First-principles data

Task: estimate the AK13 result for GaAlBSb₃ (Cm, no. 8).
Answer: directionally averaged hole effective mass (harmonic mean) 0.143 m_0

Q: What does HSE give for YbFCl (P4/nmm, no. 129) (pressure: 6 GPa) (remark: doubtful: two programs disagree under PBEsol; 4f levels left out)?
A: The calculated smallest direct gap is 7.130 eV.

Task: estimate the r²SCAN result for Pb4SrTe5 (R-3m) (+1.6% biaxial strain in the (0001) plane).
Answer: average volume per atom 36 Å³/atom

Task: estimate the GGA-PBEsol result for Y₄PtTe₃ (Cmmm, no. 65).
Answer: average volume per atom 27 Å³/atom